Simulation summary

With r2SCAN, we obtain for a substrate-free layer, 2.08 nm thick, parallel to the (0001) plane of Pt2Al3 (#164) (slab of 20 atomic layers cleaved to leave Al 0.97 Å above the underlying Pt plane on each face) a DOS at E_F of 0.166 states/(eV atom).
Calculations on randomly placed Cr atoms on W sites in W (Im-3m) (25.0 per 100 lattice sites) with r2SCAN on PBEsol geometries yield a DOS at E_F of 0.51 states/(eV atom).